Calculated properties

When In5Ga3Te4Se4 [P3m1] is calculated with r2SCAN+D3(BJ), the a is 4.071 angstrom and the cell parameter along the c axis is 34.20 angstrom.

When the (001) surface of HfZr2 [Cmcm] (12.7 Å film) is calculated with r²SCAN, the average nearest-neighbor distance is 3.060 angstrom, the distance between the top and bottom atomic planes of the slab is 10.07 angstrom and the smallest interatomic separation is 3.018 angstrom.

We ran LDA on copper(III) oxide (Cu2O3) [Cmmm] and found that its N(E) within ~0.4 eV of E_F is 0.684 states/eV per atom and its largest local spin magnetic moment μ_spin is 0.000 μ_B.

We ran MS0 on a sheet of HfTaS2Se2 [C2/m] (2 layers) (remark: doubtful) and found that its vacuum work function is 5.1 eV.

When a Cd5OS4(100) slab [I-4m2] (t_film = 4.1 Å) is calculated with LDA (remark: doubtful: the cells may differ in a second way, such as a distortion that only some of them made, so their differences needn't come from the stated change), the computed direct gap E_g,dir is 1.445 eV.

We ran HSE on a CuHg2BS4(100) slab [I-4] (t_film = 10.9 Å) and found that its E_vac − E_VBM is 6.2 eV.

We ran TM on a CdSnZnO3(010) slab [P21/m] (t_film = 6.6 Å) and found that its E_vac − E_VBM is 5.0 eV.

We ran HSE on a neutral Br vacancy defect (Vac_Br) (next to 1 Hg) in Cs2PtHgBr6 [I4/mmm] (30-atom supercell, referenced to the pure elements) (remark: doubtful: it includes the strain energy of another functional's geometry) and found that its formation energy E_f is 1.9 eV.

We ran r2SCAN+SOC on a BaCu4P2(110) slab [C2/m] (t_film = 11.4 Å) and found that its vacuum work function is 4.4 eV.

We ran LDA on a sheet of WO2Cl2 [Cc] (3 layers) and found that its electron affinity (EA) is 6.1 eV.

When Hf2ZrFe6Al3 [Immm] is calculated with MACE-MPA-0 (machine-learned potential), the polycrystalline transverse sound velocity is 3.269 km/s and the θ_D from the mean sound velocity is 450.1 K.

When a Ti2TaCo3(001) slab [Imma] (t_film = 5.9 Å) is calculated with GGA-PBEsol, the surface energy σ is 2.5 J/m^2.